Computed values

Calculations on Mg2GeSiN4 (P21) with SevenNet-0 (machine-learned potential) yield a volume per atom of 11 Å³ per atom.
With PBEsol, we obtain for a neutral N vacancy (site 2 of 2) in β-Si3N4 (P63/m) (28-atom cell) an average outward displacement of the defect's nearest neighbors of -0.104 angstrom and a largest host-atom relaxation distance of 0.205 angstrom.
Calculations on a sheet of 3R-MoS2 (R3m) (1 layer) with r2SCAN yield a m_e* of 0.46 m_e.
With r2SCAN, we obtain for the (11-20) surface of AuYS2 (P3m1, no. 156) (thickness t = 8.8 Å) an ionisation energy of 4.3 eV.
Calculations on Li6CdCl8 (Fm-3m, no. 225) with PBE yield a K_0 of 28 GPa.
With HSE06, we obtain for LiNaClBr (R3m, no. 160) ((0001) biaxial strain, ε_∥ = -1.5%) a calculated width of the largest electronic gap close to E_F of 5.681 eV and a calculated energy separation between the highest filled and lowest empty states of 5.681 eV.
Calculations on Pb substituting for Al in NbWAlC (P63mc) (1 in 8) with PBEsol yield a substitutional energy of 1.9 eV.
Calculations on the (100) surface of LaRhSi3 (I4mm, no. 107) (thickness t = 8.5 Å) with r2SCAN yield a work function Φ of 4.0 eV.
Calculations on SrHfSi3O9 (P-6c2) with LAK (remark: doubtful: it includes the strain energy of another functional's geometry) yield a formation enthalpy of -3.4 eV atom⁻¹.
Calculations on a sheet of VHfTaSe6 (R3, no. 146) (1 ML) with PBE+D3(BJ) yield a nearest-neighbor distance averaged over all atoms of 2.569 angstrom, a vertical height h between the lowest and highest atoms of 3.211 angstrom and a lattice parameter a of 6.120 angstrom.
Calculations on a (110) film of InSb (about 9 Å thick, with As for the outermost Sb) with r2SCAN+D3(BJ) yield an ionisation energy of 4.9 eV.
Calculations on the Br_Cl defect in Cs4ZnCl6 (Im-3m, no. 229) (1/18 substitution) with SevenNet-l3i5+D3(BJ) (machine-learned potential) yield a substitutional energy of 0.2 eV.